Simulation summary

Cs2NbI6 [Fm-3m] was studied in PBEsol+DMFT, where its maximum long-time d-shell magnetic moment in the paramagnetic phase equals 0.990 μ_B and its maximum short-time (τ = 0) d-shell moment equals 1.749 μ_B.